Simulation summary

| Formula | Space group | Theory | Electric field gradient Vzz at Ca [×10²¹ V/m²] | EFG asymmetry (Ca) | Ca NQCC (absolute value) [MHz] | Highest nuclear quadrupole resonance frequency of calcium [MHz] |
|---|---|---|---|---|---|---|
| CaV4S8 | #8 | r²SCAN | -1.86 | 0.27 | 1.83 | 0.389 |